formula	case	theory	remark	net Cu atom uptake per ALD cycle at 100 °C [atoms/nm²]	net Cu atom uptake per ALD cycle at 200 °C [atoms/nm²]	net Cu atom uptake per ALD cycle at 300 °C [atoms/nm²]	net Cu atom uptake per ALD cycle at 400 °C [atoms/nm²]
Cu grown by thermal ALD on Cu(111) from Cu(hfac)(COD)/SiH(CH3)3	doses: 10 Pa for 2 s then 100 Pa for 10 s, with 5 s purges, cod: 1,5-cyclooctadiene, hfac: hexafluoroacetylacetonate	a mean-field microkinetic model on RPBE//rev-vdW-DF2 (worse than guessing on published processes)	this model missed its lab check; the precursor already loosens a ligand as it lands; the model has no sink for the precursor's carbon, so any that stays limits growth; no growth of Cu; that may be false, as this functional puts deposition too far uphill	0.00	0.00	0.00	0.00